- melt-quenched amorphous InGaZnO4 (quench rate 270 K/ps), O atom (neighbours Zn at 1.89 Å (which has 4 O), Zn at 1.94 Å (4 O), Zn at 2.08 Å (5 O), In at 2.11 Å (6 O)), defect-free, melt-quenched sample 7, broadened by 1 eV, energy scale aligned to the experimental peak of ZnO: LAK with a full core hole on r2SCAN geometries (remark: such values missed their lab check; a learned potential made the glass) oxygen K-edge photoabsorption onset (defined by σ reaching 0.25 Mb) 531.97 eV, O K-edge absorption centroid position in the 528–548 eV window 538.82 eV, location of the 1st of 4 maxima in the O K-edge absorption cross-section 533.8 eV, absorption peak position E_peak at the O K edge (peak 2 of 4) 536.1 eV, energy of the 3rd of 4 absorption maxima at the oxygen K edge 538.3 eV, O K-edge XAS peak position (4th of 4 peaks) 545.4 eV